Calculated properties

- clean Pd(111) surface, surface Pd atom (bonded to 9 Pd, and to Cl of the adsorbate; level with the adsorbate-free surface's top heavy atom; one of 3 alike) beside the adsorbed product of the step MoO2Cl2 → MoO2Cl* + Cl*, coverage 0.95 per nm²: r2SCAN+rVV10 (remark: the product may have lower forms) lower end of the Pd–Pd bond-length range 2.70 Å, maximum Pd–Pd bond length 2.87 Å, d(Pd–Cl_ads) 2.44 Å